{"compound": "triclinic Ag2LiAsTeSe3", "space_group": "P1", "method": "r²SCAN+D3(BJ)", "remark": "doubtful: it includes the strain energy of another functional's geometry", "mixing enthalpy with respect to I-4 Ag2LiAsSe4 and I-4 Ag2LiAsTe4 [meV/atom]": -3.044}